DFT results

Q: What does SevenNet-l3i5 (machine-learned potential) give for the (100) facet of ordered Sn0.5Ge0.5O2 (Cmmm) (d_slab = 9.7 Å)?
A: The surface energy per unit area is 1.00 J m⁻².

Task: estimate the r²SCAN result for Nb1 O4 Ti1 (Cmmm).
Answer: N(E) within ~0.2 eV of EF 0.571 states/eV per atom